DFT results

With LAK on r2SCAN geometries, we obtain for an O atom (neighbours Zn at 2.04 Å (which has 4 O), In at 2.08 Å (4 O), In at 2.29 Å (6 O), In at 2.45 Å (5 O); 2.83 Å from the defect) at an O vacancy holding one H (charge +1; as H on metal; the missing O was bonded to 1 In and 2 Zn; nearest metals Zn at 2.0 Å, In at 2.1 Å, Zn at 2.3 Å, Ga at 2.8 Å and Ga at 3.0 Å) in amorphous-phase InGaZnO4 (remark: such values missed their lab check; a learned potential made the glass) a quadrupole coupling C_Q of ¹⁷O of 2.85 MHz and a field-gradient asymmetry η of 0.65.

Calculations on an O atom (bonded to 1 Ga and 2 Zn; 2.83 Å from the defect) at an O vacancy holding two H (charge 0; as two H on metals; the missing O was bonded to 1 In and 3 Zn; nearest metals Zn at 1.9 Å, Zn at 2.1 Å, Zn at 2.3 Å, In at 2.6 Å and Zn at 3.1 Å) in non-crystalline In–Ga–Zn oxide with [In]:[Ga]:[Zn] = 1:1:4 with LAK on r2SCAN geometries (remark: such values missed their lab check; a learned potential made the glass) yield a quadrupole coupling C_Q of ¹⁷O of 3.68 MHz.